Compound & Space group & Functional & Result \\
\hline
intermetallic Ca₃Y₅Al₄ & P4/mmm & r²SCAN & ω_max(Γ) without LO-TO splitting 235 cm-1; frequency of the lowest-lying optical mode 43 cm-1; frequency ω for in-phase motion of calcium and its periodic copies 99 cm-1 \\
Cs2UO4 & I4/mmm & r2SCAN+rVV10 & ω_max(Γ) without LO-TO splitting 670 cm-1; position of the strongest IR band 406 cm-1; IR intensity ratio I_max/ΣI 57 %; band strength A of the most intense infrared absorption 3799 km/mol per formula unit; ΣI_IR/V (all modes) 46.90 km/mol per Å³ \\
lithium titanium silicide (LiTi₄Si₄) & C2/m & r²SCAN & ω_max(Γ) without LO-TO splitting 659 cm-1; frequency of the lowest-lying optical mode 135 cm-1; rms vibrational wavenumber 324 cm-1 \\
ZrB6 & Pm-3m & r²SCAN & ω_max(Γ) without LO-TO splitting 1415 cm-1; frequency of the lowest-lying optical mode -154 cm-1 \\
potassium thorium tungsten oxide (K₂ThWO₆) & Fm3̄m & r²SCAN & ω_max(Γ) without LO-TO splitting 892 cm-1; Raman shift of the strongest line from 120 to 400 cm⁻¹ 398 cm-1; dS/dΩ of the strongest Raman line within 120–400 cm⁻¹ 67.8 10⁻⁹ per cm and steradian; differential Raman cross-section per unit volume summed over all non-LO lines between 120 and 400 cm⁻¹ 82.3 10⁻⁹ per cm and steradian; peak area of the strongest Raman mode in the 120–400 cm⁻¹ region normalized to the area of the entire spectrum 21 % \\
potassium rhenium hydride (K₃ReH₆) & Fm3̄m & r²SCAN & ω_max(Γ) without LO-TO splitting 1917 cm-1; frequency of the lowest-lying optical mode -21 cm-1 \\
LaNi2Sb2 & I4/mmm & r²SCAN & ω_max(Γ) without LO-TO splitting 221 cm-1; frequency of the lowest-lying optical mode -57 cm-1 \\
barium nickel palladium oxide (Ba₂NiPdO₆) & P3̄m1 & r2SCAN+U & ω_max(Γ) without LO-TO splitting 621 cm-1; ν (strongest Raman line) 621 cm-1; dS/dΩ of the strongest Raman line with ω > 50 cm⁻¹ 1875.4 10⁻⁹ per cm and steradian; total Raman efficiency S_tot for shifts above 50 cm⁻¹ without LO lines 3555.3 10⁻⁹ per cm and steradian; area of the strongest Raman peak normalized to the total area above 50 cm⁻¹ (LO phonons omitted) 53 % \\
YTiO₃Cl & C2/m & r²SCAN & ω_max(Γ) without LO-TO splitting 773 cm-1; Raman shift of the strongest line from 120 to 400 cm⁻¹ 142 cm-1; dS/dΩ of the strongest Raman line within 120–400 cm⁻¹ 759.7 10⁻⁹ per cm and steradian; differential Raman cross-section per unit volume summed over all non-LO lines between 120 and 400 cm⁻¹ 1589.1 10⁻⁹ per cm and steradian; peak area of the strongest Raman mode in the 120–400 cm⁻¹ region normalized to the area of the entire spectrum 36 % \\
intermetallic LaAu₃In₃Sn & Pmm2 & r²SCAN & ω_max(Γ) without LO-TO splitting 158 cm-1; frequency of the lowest-lying optical mode 27 cm-1; frequency ω for in-phase motion of lanthanum and its periodic copies 61 cm-1 \\
NaBaIrH6 & F-43m & r²SCAN & ω_max(Γ) without LO-TO splitting 2039 cm-1; position of the strongest IR band 1669 cm-1; IR intensity ratio I_max/ΣI 90 %; band strength A of the most intense infrared absorption 5511 km/mol per formula unit; ΣI_IR/V (all modes) 52.01 km/mol per Å³ \\
intermetallic LaAu₄ & I4/mmm & r²SCAN & ω_max(Γ) without LO-TO splitting 166 cm-1; frequency of the lowest-lying optical mode 23 cm-1; frequency ω for in-phase motion of lanthanum and its periodic copies 96 cm-1 \\